formula; space group; system; functional; result
Ba3In4P4Sr; I4mm; -; PET-MAD-S 1.6 (machine-learned potential); ΔHf -0.8 eV atom⁻¹
MgLaCoAl2; P4/mmm; Cu substituting for Co, 1 in 8; DFT-HSE06; energy of substitution 0.7 eV